1. LiBaP (space group P4/nmm): HSE06 hybrid DFT calculated band gap 0.8 eV
2. LiCuSiS3 (space group Cc): HSE06 hybrid DFT calculated band gap 3.1 eV
3. Mg5Zn21Ga2Se28 (space group Cm): r2SCANh calculated band gap 1.0 eV
4. Cd31CmAsTe23S8 (space group Cm): HSE06 hybrid DFT calculated band gap 1.4 eV
5. Ca15MgIn31AlO64 (space group R3m): HSE06 hybrid DFT calculated band gap 3.5 eV
6. LaPdNH2 (space group P4/mmm): r2SCAN meta-GGA calculated band gap 0.0 eV
7. Ni5Zn3GaAs (space group P4mm): r2SCAN+rVV10 calculated band gap 0.0 eV
8. PdPtSe2 (space group P42/m): HSE06 hybrid DFT calculated band gap 0.8 eV